Simulation summary

PBEsol on r2SCAN geometries run on (-111) surface of monoclinic HfO₂, hydroxylated with 2.3 terminal and 2.3 bridging OH groups per nm², after exchange of OH for F at 3.1 per nm², recoil ejection of HfF from the surface, kick along the outward normal to the group HfF as a whole with ligands that it shared with its neighbours, which has 6 Hf-O and 1 F-Hf bonds to the surface and whose Hf lies 2.66 Å below the highest atom, 1.31 nm² cell at 0 K (remark: not checked against measurements) finished: energy cost of removing a neutral HfF group with both fragment and surface held rigid = 20.75 eV